Formula & System & Method & Remark & log10 of the reactive sticking probability at 300 °C, assuming no blocking by the layer \\
\hline
reaction Rh(EtCp)(chd)* → Rh(EtCp)* + chd* on Rh(211) precovered with 1.1 (EtCp) per nm² & 1.78 nm² cell, chd: 1,3-cyclohexadiene & harmonic transition-state theory on rev-vdW-DF2 & this method missed its lab check on clean surfaces' barriers; DFT didn't follow the whole path; may be too fast, as any rise to the separated fragments isn't counted & 0.0 \\
reaction Ru(PhEt)(chd)* → Ru(cyclo[C(CH2CH2)CHCHCHCHCH])(chd)* + H* on Ru(10-15) precovered with 1.2 PhEt per nm² & 1.69 nm² cell, PhEt: ethylbenzene, chd: 1,3-cyclohexadiene & harmonic transition-state theory on RPBE//rev-vdW-DF2 & may be too fast, as any rise to the separated fragments isn't counted & -2.2 \\
H$_2$* → 2 H* on Cp-precovered Ir(211) (2.2 Cp/nm²) & A = 1.82 nm² & harmonic transition-state theory on r2SCAN+rVV10//rev-vdW-DF2 & the same calculation in rev-vdW-DF2 missed its lab check on clean surfaces' barriers; any barrier to entering the layer is left out; the saddle is mainly another motion than the bond's breaking & -0.7 \\